Calculated properties

[BEEF-vdW] monoclinic V5Ru2 [C2/m, no. 12], (100) face, 4.6 Å thick film: electronic DOS in a window of about ±0.2 eV centered on the Fermi energy = 1.561 states/eV per atom
[DFT-HSE06] monoclinic V8Mo3 [C2/m, no. 12], (110) face, 7.9 Å thick film: electronic DOS in a window of about ±0.2 eV centered on the Fermi energy = 0.727 states/eV per atom
[DFT-r2SCAN] Ca6Mg2O [Fm-3m], (111) surface, 11.7 Å film: electronic DOS in a window of about ±0.2 eV centered on the Fermi energy = 0.771 states/eV per atom
[DFT-r2SCAN] α-Sr2VO4: electronic DOS in a window of about ±0.2 eV centered on the Fermi energy = 0.281 states/eV per atom, degree of spin polarisation around E_F = 96.90 %, maximum atom-resolved spin moment = 0.857 μB
[DFT-HSE06] tetragonal Mg5Y [P4/mmm, no. 123] (remark: doubtful): electronic DOS in a window of about ±0.2 eV centered on the Fermi energy = 0.370 states/eV per atom
[BLYP] LaNi2Zn5 [Immm], (010) surface, 3.6 Å film: electronic DOS in a window of about ±0.2 eV centered on the Fermi energy = 0.356 states/eV per atom
[HSEsol] CrNi5Zn4 [P4/mmm], (110) surface, 7.3 Å film (remark: doubtful): electronic DOS in a window of about ±0.2 eV centered on the Fermi energy = 0.283 states/eV per atom
[HSE12+SOC] orthorhombic Hf2IrSi2 [Immm, no. 71]: electronic DOS in a window of about ±0.2 eV centered on the Fermi energy = 0.337 states/eV per atom